Computed values

We ran DFT (r2SCAN) on the (110) surface of CoPt4 in I4/m (8.6 Å film) and found that its magnetic moment per atom is 0.70 μB/atom.

We ran WC on cubic MnCr₂V(110) in F4̄3m, No. 216 (10.0 Å film) (remark: doubtful: the run may have ended in a false, metastable or unconverged electronic or spin state) and found that its DOS within ~0.2 eV of E_F is 1.184 states/eV per atom, its near-E_F spin polarization is -0.21 % and its largest local magnetic moment (spin contribution) is 2.582 μB.

When the (010) surface of CuAlSeTe in Cc (4.1 Å film) is calculated with hybrid DFT (HSE06), the calculated VBM–CBM gap is 3.32 eV.

We ran HSE12s on orthorhombic Fe₂GeO₅(001) in Cmcm, No. 63 (14.2 Å film) and found that its CBM depth below vacuum is 6.07 eV.

When BaMgAg2In2 in P-3m1 is calculated with PET-OMat-S (machine-learned potential), the arithmetic mean of the Voigt and Reuss shear moduli is 14.61 GPa, the E_Hill is 39.03 GPa, the elastic modulus C11 is 72.37 GPa, the elastic modulus C12 is 46.04 GPa, the elastic modulus C13 is 19.39 GPa and the elastic modulus C33 is 55.23 GPa.

When a substitutional Na impurity at the Zr site (NaZr) in L12 Rh₃Zr (1 in 8) is calculated with DFT (LDA), the DOS within ~0.4 eV of E_F is 0.969 states/eV per atom.

When a neutral Pt-site vacancy (VPt) (site 3 of 6) in monoclinic ordered IrPt₃Ge₀.₅Si₃.₅ in Pm, No. 6 (32-atom cell) is calculated with DFT (r2SCAN), the average outward displacement of the defect's nearest neighbors is -0.096 Å and the maximum atomic displacement in the host lattice is 0.209 Å.

When a substitutional Sc impurity at the Hf site (ScHf) (site 1 of 2) in tetragonal ordered Hf₀.₇₅Zr₀.₂₅C in P4/mmm, No. 123 (1 in 12) is calculated with OFR2, the DOS within ~0.4 eV of E_F is 0.167 states/eV per atom.

We ran DFT (r2SCAN) on a substitutional As impurity at the Si site (AsSi) (next to 2 Nb, 4 Pd and 3 Ti) in orthorhombic Pd₂NbTiSi₂ in Pmn2₁, No. 31 (25% As) and found that its a-axis length is 3.787 Å, its cell length b is 6.431 Å, its c-axis length is 7.453 Å, its average distance from the impurity site to the 9 nearest atoms is 2.628 Å and its change in average atomic volume is 1.582 %.

When a neutral Ag-on-Pt antisite defect (AgPt) in monoclinic AgPt₂Mo₉ in P2/m, No. 10 (24-atom cell, from the pure elements) is calculated with DFT (r2SCAN), the ΔE_f is 2.14 eV.

When tetragonal AuPd₄Sc₅(110) in P4/mmm, No. 123 (9.2 Å film) is calculated with PET-OMat-S (machine-learned potential), the surface energy per unit area is 1.07 J/m².

We ran hybrid DFT (HSE06) on a neutral Al-site vacancy (VAl) (next to 8 Al and 4 Ta) in tetragonal Al₅CuTa₂ in P4/mmm, No. 123 (32-atom cell, from the pure elements) (remark: doubtful: it includes the strain energy of another functional's geometry) and found that its ΔE_f is 3.33 eV.